First-principles data

The (110) face of Rb3CrH6 (space group Fm-3m) (film thickness 12.3 Å) was studied in r2SCAN, where its magnetic moment equals 0.30 μB per atom.
The (100) face of Ca2CuFeO3S (space group P4/nmm) (film thickness 3.7 Å) was studied in PBEsol, where its magnetic moment equals 0.60 μB per atom.